Simulation summary

AgLaO4Ti (P4/nmm, tetragonal) by HSEsol => net magnetization 0.00 μ_B/atom
AsSSi (P-1, triclinic) by DFT-r2SCAN => net magnetization 0.00 μ_B/atom
AgS2Y4 (Cmcm, orthorhombic) by DFT-r2SCAN => net magnetization 0.00 μ_B/atom
BaY2S4 (Pnma) by r²SCAN+rVV10 => net magnetization 0.00 μ_B/atom
C2Sc4Se (Cmcm, orthorhombic) by DFT-r2SCAN => net magnetization 0.00 μ_B/atom
Cr3Mg2S8Sc (R-3m, rhombohedral) by DFT-r2SCAN (remark: the magnetic order is undecided) => net magnetization 0.64 μ_B/atom
Gd2NiRu3 (R-3m) by DFT-r2SCAN => net magnetization 2.26 μ_B/atom
ordered Sr0.2Ca0.8O (R-3m, rhombohedral) by DFT-r2SCAN => net magnetization 0.00 μ_B/atom
Hg2Ge2AsP3 (C2) by DFT-HSE06 => net magnetization 0.00 μ_B/atom
Al2La4O (I4/mmm, tetragonal) by r²SCAN+rVV10 => net magnetization 0.00 μ_B/atom
Au2O4W (P-1, triclinic) by DFT-r2SCAN => net magnetization 0.00 μ_B/atom
CuPd5Te8 (F-43m, cubic) by DFT-r2SCAN => net magnetization 0.00 μ_B/atom
CaYCu4Si4 (P4/mmm) by DFT-PBEsol => net magnetization 0.00 μ_B/atom
Hf2MgPt2 (P4/mbm, tetragonal) by DFT-r2SCAN => net magnetization 0.00 μ_B/atom
Ag8Hf4NbO32P7 (P1, triclinic) by r²SCANh => net magnetization 0.00 μ_B/atom
Au3GaPd6 (P21/m, monoclinic) by DFT-r2SCAN => net magnetization 0.00 μ_B/atom